amorphous HfO₂ with a surface OH density of 6.7 nm⁻², reaction O-ZrCl3* + H2O → O-ZrCl2(OH)* + HCl (co-reactant's ligand exchange; following O-H* + ZrCl4 → O-ZrCl3* + HCl; the grafted Zr is bonded to one O and one OH of the surface), 1.19 nm² supercell / r2SCAN+rVV10 (remark: one patch of a glass that a learned potential made) / E_HOMO − E_vac of the slab before the reaction step: -6.94 eV / slab ε_LUMO referenced to the vacuum level (before reaction): -2.98 eV / highest occupied level of the slab relative to the vacuum level after the reaction and removal of any gaseous product: -6.11 eV / lowest unoccupied energy level of the product slab with respect to vacuum, without any gaseous by-product: -1.83 eV